Relaxed structures from a DFT study of the reaction Si3H8* → SiH3SiH2* + SiH3* on Si-terminated IrSi(011) (axes b < a < c) precovered with 5.1 F per nm²

They can include metastable forms and reference structures, such as a clean host or a free molecule. Learned potentials proposed many of the starting structures, and made any amorphous part.

A slab (F8Ir48Si48), relaxed in rev-vdW-DF2 with the first 48 atoms held:
104
Lattice="13.176 0 0 -5.5698 11.9409 0 0 0 25" pbc="T T F"
Si 6.923 2.416 6
Si -0.296 2.818 6
Si 2.237 5.401 6
Si 8.194 5.803 6
Si -2.449 8.386 6
Si 3.507 8.788 6
Si 6.04 11.371 6
Si -1.179 11.774 6
Ir 0.398 0.6 6.788
Ir 4.62 2.107 6.788
Ir 8.888 3.585 6.788
Ir -0.066 5.092 6.788
Ir 4.201 6.571 6.788
Ir 8.423 8.078 6.788
Ir -0.485 9.556 6.788
Ir 3.737 11.063 6.788
Ir 6.696 0.194 7.05
Ir 10.963 1.672 7.05
Ir 2.009 3.179 7.05
Ir 6.277 4.657 7.05
Ir -2.677 6.164 7.05
Ir 1.59 7.643 7.05
Ir 5.812 9.15 7.05
Ir -3.096 10.628 7.05
Si 2.703 0.961 7.837
Si 8.66 1.364 7.837
Si 11.193 3.947 7.837
Si 3.973 4.349 7.837
Si 6.506 6.932 7.837
Si -0.713 7.334 7.837
Si 1.82 9.917 7.837
Si 7.777 10.319 7.837
Si 12.434 0.724 8.916
Si 5.215 1.126 8.916
Si 7.747 3.709 8.916
Si 0.528 4.111 8.916
Si 3.061 6.694 8.916
Si 9.018 7.096 8.916
Si -1.625 9.68 8.916
Si 4.331 10.082 8.916
Ir 10.131 0.415 9.704
Ir 1.222 1.894 9.704
Ir 5.444 3.401 9.704
Ir 9.712 4.879 9.704
Ir 0.758 6.386 9.704
Ir 5.025 7.864 9.704
Ir -3.929 9.371 9.704
Ir 0.339 10.849 9.704
Ir 7.505 1.499 9.878
Ir -1.373 2.958 9.878
Ir 2.819 4.485 9.878
Ir 7.117 5.943 9.879
Ir -1.867 7.47 9.878
Ir 2.431 8.929 9.879
Ir 6.623 10.455 9.879
Ir -2.256 11.914 9.879
Si 3.506 2.266 10.7
Si 9.502 2.642 10.699
Si -1.181 5.251 10.7
Si 4.816 5.627 10.7
Si 7.309 8.236 10.7
Si 0.13 8.612 10.701
Si 2.622 11.222 10.7
Si -4.556 11.598 10.701
Si 0.124 2.082 11.931
Si 6.079 2.485 11.93
Si 8.614 5.067 11.931
Si 1.393 5.47 11.93
Si 3.926 8.053 11.93
Si -3.293 8.456 11.93
Si -0.759 11.039 11.93
Si 5.198 11.44 11.93
Ir 6.847 0.255 12.479
Ir 10.955 1.834 12.478
Ir 2.161 3.24 12.479
Ir 6.268 4.82 12.479
Ir -2.525 6.225 12.48
Ir 1.581 7.805 12.481
Ir 5.964 9.21 12.479
Ir -3.104 10.791 12.481
Ir 4.156 1.302 12.711
Ir 8.354 2.824 12.71
Ir -0.53 4.286 12.71
Ir 3.668 5.81 12.712
Ir 7.96 7.272 12.711
Ir -1.018 8.796 12.712
Ir 3.274 10.258 12.711
Ir 7.472 11.78 12.712
Si 9.048 0.609 13.584
Si 1.855 0.993 13.585
Si 4.359 3.594 13.585
Si 10.345 3.975 13.584
Si -0.327 6.578 13.584
Si 5.659 6.962 13.585
Si 8.163 9.564 13.585
Si 0.973 9.949 13.585
F 9.212 0.584 15.181
F 1.763 1.131 15.182
F 4.523 3.569 15.181
F 10.256 4.111 15.18
F -0.164 6.551 15.181
F 5.568 7.099 15.182
F 8.326 9.538 15.182
F 0.881 10.086 15.182
